Calculated properties

- a-In-Ga-Zn-O (In:Ga:Zn = 3:1:1) containing an F_i defect, site where it relaxes to a fluoride ion in the -1 charge state, F coordinated to Ga (2.13 Å) and In (2.13 Å), Fermi level at the CBM, relative to ½F2: HSE06 (relaxed in HSE06) (remark: a learned potential made the glass; not checked against measurements; one site in one model) formation energy (charge -1) -2.45 eV
- SiBr2Cl(ads) on the mixed Mo–Si termination of tetragonal MoSi2(110): r2SCAN+rVV10//rev-vdW-DF2 (remark: the same calculation in rev-vdW-DF2 missed its lab check) formation energy (against HCl(g), SiH4(g), HBr(g) and H2(g)) -4.41 eV
- Ti(cyclo[CCHCHCHCHCH]) adsorbed on Si-terminated C54-TiSi2(111): optB88-vdW//rev-vdW-DF2 (remark: the same calculation in rev-vdW-DF2 missed its lab check) formation energy (against Ti(s), CH4(g) and H2(g)) 4.87 eV
- Co(CO)2(NO)/Co(0001) adsorption system: r2SCAN+rVV10//rev-vdW-DF2 (remark: the same calculation in rev-vdW-DF2 missed its lab check; some starts fell apart, so it may be short-lived) formation energy (against Co(s), CH4(g), H2O(g), NH3(g) and H2(g)) 5.84 eV
- COOH adsorbed on Al/Ir-terminated IrAl(110): rev-vdW-DF2 (remark: this method missed its lab check) formation energy (against H2O(g), CH4(g) and H2(g)) 0.81 eV
- AlCpCl adsorbed on Al/Rh-terminated RhAl(110): r2SCAN+rVV10//rev-vdW-DF2 (remark: the same calculation in rev-vdW-DF2 missed its lab check; some starts fell apart, so it may be short-lived) formation energy (against Al(s), CH4(g), HCl(g) and H2(g)) 2.54 eV
- hydrogen substituting for oxygen (H_O) in a-InGaZnO4 at a low density of 4.75 g/cm³, mean across sites, EF at CBM, reservoirs ½O2 and ½H2: r2SCAN (remark: a learned potential made the glass; not checked against measurements; some of its traps are shallow in r2SCAN, and may ionise in a larger cell) formation energy (charge -1) 4.30 eV
- OH adsorbed on Rh(111) precovered with 6.0 Cl per nm², 1.01 nm² cell: optB88-vdW//rev-vdW-DF2 (remark: the same calculation in rev-vdW-DF2 missed its lab check on clean surfaces) formation energy (against H2O(g) and H2(g)) 0.24 eV, change in adsorption energy from the clean surface (positive if weaker) 0.28 eV
- OH adsorbed on Mo(110) precovered with 5.3 Br per nm², 1.12 nm² cell: RPBE//rev-vdW-DF2 (remark: the same calculation in rev-vdW-DF2 missed its lab check on clean surfaces) formation energy (against H2O(g) and H2(g)) -0.45 eV, change in adsorption energy from the clean surface (positive if weaker) 0.43 eV
- Cl-doped amorphous In-Zn-O (one Cl_O, In:Zn = 2:1), O site, d(O–Zn) = 2.07, 2.10 Å and d(O–In) = 2.17, 2.32 Å in the defect-free cell, EF = E_CBM, chemical potentials from ½Cl2 and ½O2: HISS (remark: a learned potential made the glass; not checked against measurements; one site in one model) formation energy (charge +1) 0.64 eV
- interstitial molecular O2 in amorphous In2O3, void-adjacent site where it sits as triplet O2 in charge state 0, neither O bonded to a metal, EF at the CBM, relative to O2 gas: r2SCAN (remark: a learned potential made the glass; not checked against measurements, and a related check on crystals missed; without dispersion; one site in one model; in a larger cell the conduction band may take its electrons; includes a lasting rearrangement of the glass) formation energy (charge -2) 1.11 eV
- Cu(cyclo[CCHCHCHCH])(P(CH3)3) adsorbed on Cu(111): rev-vdW-DF2 (remark: this method missed its lab check) formation energy (against Cu(s), CH4(g), PH3(g) and H2(g)) 6.26 eV